Calculations on moganite (SiO2) (C2/c) (+0.5% equibiaxial strain in (010)) with r²SCAN yield a lattice constant a of 13.86 Å, a lattice constant b of 4.870 Å, a lattice constant c of 8.755 Å, a density of 2.601 g/cm³, a mean distance to the nearest neighbour of 1.612 Å and a shortest distance from O to its first shell of neighbours of 1.611 Å. In experiments on unstrained SiO2 (amorphous, fused quartz glass), the density is 2.2 g/cm³ (293 K).
Calculations on Pt3Ag5 (R-3m) with r²SCAN yield a lattice constant a of 5.644 Å, a lattice constant c of 14.17 Å, a density of 14.33 g/cm³ and a mean distance to the nearest neighbour of 2.822 Å.